DFT results

According to ωB97M(2)//PBE0-D3(BJ), the gas-phase reaction CH3C(CH2)OH → CH3CCH + H2O (remark: not checked against measurements) has a reaction enthalpy at 298 K of 117.7 kJ/mol.

At the PBEsol (partly with r2SCAN force constants) + T-matrix and Boltzmann transport level, a P_Zn center in ZnInGaO4 in R3m, no. 160 (ordered cell, defect charge +3, defect density 1e20 cm⁻³, scattering by free carriers not included) (remark: the same calculation in r2SCAN missed its lab check on dopants that give free carriers; the defect's scattering is probably a little low; the real, disordered material conducts heat much less well) shows a mean phonon-defect scattering rate (0.5 THz) of 0.12 ns⁻¹, a mean phonon-defect scattering rate (1 THz) of 2.0 ns⁻¹, a mean phonon-defect scattering rate (1.5 THz) of 12 ns⁻¹, a mean phonon-defect scattering rate (2 THz) of 84 ns⁻¹, a mean phonon-defect scattering rate (3 THz) of 110 ns⁻¹ and a mean phonon-defect scattering rate (4 THz) of 120 ns⁻¹.

According to r2SCAN-D4//ωB97X-D3(BJ), the gas-phase dissociative electron attachment e⁻ + SiF4(NHMe2) → SiF3(NHMe2)⁻ (as loosely held pieces) + F (remark: not checked against measurements) has a thermochemical threshold energy at 0 K of 4.87 eV.

According to ωB97M-V/SMD//B3LYP-D4, the first transition state in the aqueous cleavage of the Si-H bond of Si(SiH3)2(OH)-H (a cluster model of silicon) by F⁻ (3 further explicit waters, etchant at 1 mol/L, associative path; at this point: Si-F forms) has a Si-H Wiberg bond order (bond to the leaving group) of 0.83, an intrinsic atomic orbital charge on the central Si of 0.75 e, an intrinsic atomic orbital charge on the leaving H of -0.24 e and a Si-F Wiberg bond order (forming bond) of 0.19.

According to B3LYP-D4/C-PCM, the first transition state in the aqueous cleavage of the Al-N bond of [Al(OH)3-NH2]⁻ (a cluster model of AlN in an alkali) by HF2⁻ (3 further explicit waters, etchant at 1 mol/L, a path on which the metal first binds the new group; at this point: Al-F forms) (remark: continuum solvation is poor at so high a charge) has a Al-N distance (bond to the leaving group) of 1.975 Å, a magnitude of the imaginary frequency of 113 cm-1, a Al-F distance (forming bond) of 2.747 Å and an angle between the forming bond and the bond to the leaving group of 169 degrees.

According to BEEF-vdW on rev-vdW-DF2 geometries, an ordered monolayer of the alcohol C12H26O (R-OH → RO* + H*, R = dodecyl, H* on a surface anion) on pristine α-Al2O3(0001) (areal density 5.11 nm⁻², 1-molecule supercell) (remark: not checked against measurements) has a reaction energy per molecule (from the uncoated surface and the gas, negative if favourable) of -2.13 eV.

According to TASK on r2SCAN geometries, R3m-structured InGaZnO4 with 7.7×10²⁰ W atoms per cubic centimeter in place of 6.25% of its In atoms (crystal with Ga and Zn in separate layers, periodic array of neutral dopants, at the undoped r2SCAN lattice, site symmetry 3m, no spin-orbit coupling) (remark: not checked against measurements; dopant states pin the Fermi level, so the carrier count is an estimate) has a Fermi level above the conduction band edge of 0.442 eV.

At the RPBE//r2SCAN+rVV10 level, the reaction Hf* + 4 F* + HBr(g) → Hf vacancy + HfF3Br(g) + HF(g) at a top Hf atom (originally bonded to 6 F) on non-crystalline HfF4 (surface unit cell of 1.39 nm²) (remark: r2SCAN+rVV10 missed its lab check on which materials etch; one site of one small amorphous model) shows an overall reaction energy per atom removed of 0.93 eV.

According to DD-PBE0, molecular O2 trapped interstitially in an amorphous In/Ga/Zn oxide, In:Ga:Zn = 1:2:1 (site beside a cavity, triplet O2 when q = 0, no metal–O bond at either end) (remark: a learned potential made the glass; not checked against measurements, and a related check on crystals missed; one site in one model) has a transition level below conduction band (0/-2) of 1.03 eV, a transition level below conduction band (0/-1) of 1.23 eV and a transition level below conduction band (-1/-2) of 0.83 eV.

According to HSE06 on r2SCAN geometries, an O atom (bonded to 2 Ga and 2 Zn; 2.68 Å from the defect) at interstitial H (charge -1; as a hydroxyl; nearest metals Zn at 2.4 Å, Zn at 2.5 Å, Zn at 2.6 Å, Zn at 2.8 Å and Ga at 2.8 Å) in a-Ga-Zn-O (cation ratio Ga:Zn = 2:1) (remark: such values missed their lab check; a learned potential made the glass; metals trap two of the electrons, and in HSE06 such forms are almost never as stable as charge +1; includes a lasting rearrangement of the glass) has a quadrupole coupling C_Q of ¹⁷O of -3.86 MHz.

At the a mean-field microkinetic model on optB88-vdW//rev-vdW-DF2 (worse than guessing on published processes) level, N2O-based thermal ALD of ruthenium from [Ru(acac)2(CO)2] on Ru(0001) (doses: 10 Pa for 2 s then 100 Pa for 10 s, with 5 s purges, acac: acetylacetonate) (remark: this model missed its lab check; the model has no sink for the precursor's carbon, so any that stays limits growth) shows a lowest temperature of the ALD window (scanned from 50 to 400 °C) of 300 °C.

According to harmonic transition-state theory on RPBE//rev-vdW-DF2, the reaction Al(CH3)ClI* → Al(CH3)Cl* + I* on Al-terminated Al3Ta(110) has a log10 of the forward rate constant in s⁻¹ (200 °C) of 9.7, a log10 of the forward rate constant in s⁻¹ (300 °C) of 10.2, a log10 of the forward rate constant in s⁻¹ (400 °C) of 10.6, a log10 of the backward rate constant in s⁻¹ (300 °C, per site at unit coverages) of 11.2 and a log10 of the reaction probability per collision from the gas (300 °C) of 0.0.

At the r2SCAN+rVV10 level, the reaction O-H* + SiMe2(NMe2)2 → O-SiMe(NMe2)2* + CH4 (first ligand exchange) on amorphous SiO2 surface with an OH density of 4.1 nm⁻² (surface cell area 1.45 nm²) (remark: one patch of a glass that a learned potential made) shows a zero-point correction to the adsorption energy before reaction of 0.00 eV and a zero-point correction to the reaction energy (from the separated reactants to the separated products) of -0.04 eV.

According to r²SCAN, Si dangling bond (Ge, O, Si back bonds) near the interface in HfO2/SiO2/Si0.75Ge0.25(001) strained to match Si (0.6 Å into the Si0.75Ge0.25 from interface 1, the upper (001) face of Si0.75Ge0.25 against SiO2, total charge -1, reaction: Si-H → H in one of that atom's back bonds) (remark: one path at one site in one model; a carrier stays in the bands, so the reacting atoms have another charge; the same calculation in HSE06 missed its lab check) has a forward barrier of 2.15 eV.

At the r2SCAN+rVV10 level, a Cl_As center in In3AlAs4 in P-43m, no. 215 (chemically ordered alloy) shows a Bader charge of the Cl atom (defect charge +2) of -0.81 e and a Bader charge of the Cl atom (defect charge 0) of -0.87 e.

At the HSE level, a Cd_Hf center in monoclinic HfO2 in P21/c, no. 14 (total magnetic moment 1 μB for q = +1 and 0 μB for q = 0) (remark: the same atoms are lower as another defect) shows a transition level above valence band (+1/0) of 0.63 eV and a transition level below conduction band (+1/0) of 5.09 eV.

At the CCSD(T)//ωB97X-D3(BJ) level, the dissociative (e,2e) reaction of gas-phase IrH2Cl leading to neutral IrH2 and the Cl⁺ ion (remark: not checked against measurements) shows a thermochemical threshold energy at 0 K of 16.28 eV.

At the ωB97X-D3(BJ) level, gaseous HfOCl⁻ (singlet, anion of: chlorooxohafnium) shows a harmonic wavenumber (mode 1 of 3 in ascending order) of 131 cm-1, a harmonic wavenumber (mode 2 of 3 in ascending order) of 303 cm-1 and a harmonic wavenumber (mode 3 of 3 in ascending order) of 912 cm-1.

At the CCSD(T)//ωB97X-D3(BJ) level, the gas-phase ion-pair formation e⁻ + AlCl(NMe3) → AlCl⁻ + NMe3⁺ + e⁻ (remark: not checked against measurements) shows a thermochemical threshold energy at 0 K of 8.33 eV.

According to harmonic transition-state theory on optB88-vdW//rev-vdW-DF2, the reaction NH2NH* → NHNH* + H* on Mo(111) (remark: the same calculation in rev-vdW-DF2 missed its lab check on barriers) has a log10 of the forward rate constant in s⁻¹ (200 °C) of 5.8, a log10 of the forward rate constant in s⁻¹ (300 °C) of 7.1, a log10 of the forward rate constant in s⁻¹ (400 °C) of 8.0 and a log10 of the backward rate constant in s⁻¹ (300 °C, per site at unit coverages) of 4.0.

According to r2SCAN+rVV10, the reaction Si-H + H2 → Si-H + H2 of one molecule with one Si-H bond in a-Si:H with 10 at.% H (H12Si108 model) (at one 1.5 Å bond picked for a low transition state, with the attacked Si bonded to 1 H and 3 Si, and the leaving H to 1 Si, with the molecule beside it, before it reacts) (remark: a learned potential made the glass) has a distance from the attacked Si to the leaving H of 1.51 Å, a distance from the attacked Si to the molecule's attacking H of 3.17 Å, a distance from the molecule's attacking H to the transferred H of 0.78 Å and a distance from the leaving H to the transferred H of 1.89 Å.

According to HSE, an adatom of Al on free-standing monolayer 1T-PtS2 (remark: the same atoms are lower as another defect; not checked against measurements) has a binding energy of the free neutral atom to the sheet (positive if bound) of 2.23 eV.

At the HSE06 + transition-state theory with a kT/h prefactor level, near-interface regular Ga–O bond, a-Al2O3 on a-InGaZn4O7 (0.3 Å into the amorphous InGaZn4O7 from interface 1, total charge 0, reaction: Ga-O + H2 → Ga-H + H-O) (remark: one path at one site in one model; an end point may not be fully relaxed; not checked against measurements) shows a log10 of the zero-point-corrected forward rate per second (at 125 °C) of 1.1 and a log10 of the zero-point-corrected forward rate per second (at 400 °C) of 6.2.

According to r²SCAN, chromium hopping between interstitial positions in β-Si3N4 in P63/m, no. 176 (path: the lowest for long-range travel along one line, charge +2) (remark: not checked against measurements) has a migration barrier of 0.33 eV and a migration volume (positive if pressure raises the barrier) of 0.5 Å³.